PBEsol on r2SCAN geometries gives vacancy-mediated yttrium diffusion in WSi₂ [I4/mmm] (W-site substitutional–vacancy pair, vacancy also on the W site) (remark: the same calculation in r2SCAN missed its lab check; may not be converged with the cell's size; an upper bound) an activation energy for diffusion with a frozen-in vacancy concentration of 5.86 eV. r2SCAN meta-GGA gives vacancy-mediated potassium diffusion in Ru₂Al₃ [I4/mmm] (Ru-site substitutional–vacancy pair, vacancy also on the Ru site) (remark: this method missed its lab check; may not be converged with the cell's size) an activation energy for diffusion with a frozen-in vacancy concentration of 2.30 eV. PBEsol on r2SCAN geometries gives Pt migration by the vacancy mechanism in ZrSi2 [Cmcm] (on Zr's site, paired with a vacancy of Zr, axes c < a < b) (remark: the same calculation in r2SCAN missed its lab check) an activation energy for diffusion with a frozen-in vacancy concentration of 3.50 eV. PBEsol on r2SCAN geometries predicts that vacancy-mediated osmium diffusion in ScAl [Pm3̄m] (Al-site substitutional–vacancy pair, vacancy also on the Al site) (remark: the same calculation in r2SCAN missed its lab check) has an activation energy for diffusion with a frozen-in vacancy concentration of 2.71 eV. r2SCAN meta-GGA gives vacancy-mediated magnesium diffusion in ZrB₂ [P6/mmm] (Zr-site substitutional–vacancy pair, vacancy also on the Zr site) (remark: this method missed its lab check; may not be converged with the cell's size) an activation energy for diffusion with a frozen-in vacancy concentration of 5.55 eV. r2SCAN meta-GGA gives vacancy-mediated osmium diffusion in HfC [Fm3̄m] (Hf-site substitutional–vacancy pair, vacancy also on the Hf site) (remark: this method missed its lab check; a lower path may be missing) an activation energy for diffusion with a frozen-in vacancy concentration of 3.94 eV. PBEsol on r2SCAN geometries predicts that vacancy-mediated molybdenum diffusion in V₂AlC [P6₃/mmc] (Al-site substitutional–vacancy pair, vacancy also on the Al site) (remark: the same calculation in r2SCAN missed its lab check) has an activation energy for diffusion with a frozen-in vacancy concentration of 1.24 eV. r2SCAN meta-GGA predicts that vacancy-mediated iridium diffusion in HfN [Fm3̄m] (N-site substitutional–vacancy pair, vacancy also on the N site) (remark: this method missed its lab check) has an activation energy for diffusion with a frozen-in vacancy concentration of 3.21 eV. RPBE on r2SCAN geometries predicts that Ga migration by the vacancy mechanism in MoN [Pnma] (on Mo's site, paired with a vacancy of Mo, axes b < c < a) (remark: the same calculation in r2SCAN missed its lab check; the perfect host can distort, which makes this less sure; a structure wasn't relaxed in its final electronic state) has an activation energy for diffusion with a frozen-in vacancy concentration of 2.42 eV. r2SCAN meta-GGA predicts that Nb migration by the vacancy mechanism in ZrC [Fm-3m] (on Zr's site, paired with a vacancy of Zr) (remark: this method missed its lab check; a lower path may be missing; may be too low, as another hop didn't converge) has an activation energy for diffusion with a frozen-in vacancy concentration of 5.24 eV. PBEsol on r2SCAN geometries predicts that vacancy-mediated titanium diffusion in Ni₂Si [Pnma] (at a Ni lattice site with a paired Ni vacancy, cell axes ordered b < a < c) (remark: the same calculation in r2SCAN missed its lab check) has an activation energy for diffusion with a frozen-in vacancy concentration of 1.47 eV. PBEsol on r2SCAN geometries gives vacancy-mediated zinc diffusion in NbSi₂ [P6₂22] (Si-site substitutional–vacancy pair, vacancy also on the Si site) (remark: the same calculation in r2SCAN missed its lab check) an activation energy for diffusion with a frozen-in vacancy concentration of 0.82 eV. r2SCAN meta-GGA gives vacancy-mediated rhodium diffusion in Ni₃Si [Pm3̄m] (Ni-site substitutional–vacancy pair, vacancy also on the Ni site) (remark: this method missed its lab check; an upper bound) an activation energy for diffusion with a frozen-in vacancy concentration of 1.07 eV. r2SCAN meta-GGA predicts that vacancy-mediated vanadium diffusion in RhAl [Pm3̄m] (Al-site substitutional–vacancy pair, vacancy also on the Al site) (remark: this method missed its lab check) has an activation energy for diffusion with a frozen-in vacancy concentration of 2.81 eV. PBEsol on r2SCAN geometries predicts that vacancy-mediated indium diffusion in RuAl [Pm3̄m] (Al-site substitutional–vacancy pair, vacancy also on the Al site) (remark: the same calculation in r2SCAN missed its lab check; a structure wasn't relaxed in its final electronic state; an upper bound; the vacancy wasn't relaxed in its final electronic state) has an activation energy for diffusion with a frozen-in vacancy concentration of 3.03 eV. RPBE on r2SCAN geometries predicts that vacancy-mediated calcium diffusion in PtAl₂ [Fm3̄m] (Al-site substitutional–vacancy pair, vacancy also on the Al site) (remark: the same calculation in r2SCAN missed its lab check) has an activation energy for diffusion with a frozen-in vacancy concentration of 0.28 eV. optB86b-vdW on r2SCAN geometries predicts that vacancy-mediated calcium diffusion in NiSi [Pnma] (at a Si lattice site with a paired Si vacancy, cell axes ordered b < a < c) (remark: the same calculation in r2SCAN missed its lab check; an upper bound) has an activation energy for diffusion with a frozen-in vacancy concentration of 0.81 eV. optB86b-vdW on r2SCAN geometries predicts that vacancy-mediated niobium diffusion in Pd₂Si [P6̄2m] (Pd-site substitutional–vacancy pair, vacancy also on the Pd site) (remark: the same calculation in r2SCAN missed its lab check) has an activation energy for diffusion with a frozen-in vacancy concentration of 1.69 eV. PBEsol on r2SCAN geometries predicts that Zr migration by the vacancy mechanism in Ti3SiC2 [P63/mmc] (on Si's site, paired with a vacancy of Si) (remark: the same calculation in r2SCAN missed its lab check) has an activation energy for diffusion with a frozen-in vacancy concentration of 1.06 eV. PBEsol on r2SCAN geometries gives vacancy-mediated magnesium diffusion in W₂C [P3̄1m] (W-site substitutional–vacancy pair, vacancy also on the W site) (remark: the same calculation in r2SCAN missed its lab check) an activation energy for diffusion with a frozen-in vacancy concentration of 3.17 eV. RPBE on r2SCAN geometries predicts that vacancy-mediated yttrium diffusion in OsAl [Pm3̄m] (Al-site substitutional–vacancy pair, vacancy also on the Al site) (remark: the same calculation in r2SCAN missed its lab check; an upper bound) has an activation energy for diffusion with a frozen-in vacancy concentration of 3.34 eV. optB86b-vdW on r2SCAN geometries gives vacancy-mediated calcium diffusion in Ta₂N [P3̄1m] (Ta-site substitutional–vacancy pair, vacancy also on the Ta site) (remark: the same calculation in r2SCAN missed its lab check) an activation energy for diffusion with a frozen-in vacancy concentration of 3.56 eV. RPBE on r2SCAN geometries gives vacancy-mediated gallium diffusion in Nb₄N₃ [I4/mmm] (Nb-site substitutional–vacancy pair, vacancy also on the Nb site) (remark: the same calculation in r2SCAN missed its lab check) an activation energy for diffusion with a frozen-in vacancy concentration of 3.01 eV. PBEsol on r2SCAN geometries predicts that vacancy-mediated germanium diffusion in TiTaN₂ [I4₁/amd] (ordered compound, not a random alloy, X_N–V_N pair (X = migrating atom)) (remark: the same calculation in r2SCAN missed its lab check) has an activation energy for diffusion with a frozen-in vacancy concentration of 2.09 eV.